{"formula": "Zn₇MgSe₈", "sg": "F4̄3m, No. 216", "case": "F_Se center, site 16e of an ordered alloy, neighbours 3×Zn and 1×Mg, ⟨d⟩ = 2.47 Å, most favourable growth regime, elemental-referenced chemical potentials of -5.14 eV (F) and -1.7 eV (Se)", "xc": "r2SCAN with HSE06 band edges", "remark": "not checked against measurements", "formation energy with Fermi level at valence band top (charge +1) [eV]": 0.37, "formation energy with Fermi level at valence band top (charge -1) [eV]": 4.52, "formation energy with Fermi level in mid gap [eV]": 1.62}
{"formula": "rutile TiO2", "sg": "P42/mnm", "case": "Zn on Ti's site, with the pure elements as reservoirs", "xc": "HSE06", "remark": "a hybrid suits this metal reservoir poorly; not checked against measurements", "formation energy with Fermi level at valence band top (charge +2) [eV]": 7.24, "formation energy with Fermi level at valence band top (charge 0) [eV]": 8.59}
{"formula": "galena (PbS)", "case": "Moᵢ center, under the most favourable growth conditions for the dopant, Δμ_Mo = -0.3 eV relative to the elemental phase", "xc": "r2SCAN+rVV10 with HSE06 band edges", "remark": "a lower state may be missing; not checked against measurements", "formation energy with Fermi level at valence band top (charge +5) [eV]": 1.57, "formation energy with Fermi level at valence band top (charge +4) [eV]": 1.36, "formation energy with Fermi level at valence band top (charge +3) [eV]": 1.82, "formation energy with Fermi level at valence band top (charge +2) [eV]": 2.44, "formation energy with Fermi level at valence band top (charge +1) [eV]": 3.12, "formation energy with Fermi level in mid gap [eV]": 2.97}
{"formula": "Si₂CN₄", "sg": "Aea2, No. 41", "case": "Na_Si center, at chemical potentials of -1.44 eV (Na) and -2.98 eV (Si) with respect to the elemental reference phases", "xc": "r2SCAN with HSE06 band edges", "remark": "the host itself is unstable; the chemical potentials are unsure; not converged with the cell's size; not checked against measurements", "formation energy with Fermi level at valence band top (charge +2) [eV]": 4.23, "formation energy with Fermi level at valence band top (charge +1) [eV]": 5.16, "formation energy with Fermi level at valence band top (charge 0) [eV]": 6.01, "formation energy with Fermi level at valence band top (charge -1) [eV]": 7.85, "formation energy with Fermi level at valence band top (charge -2) [eV]": 10.33}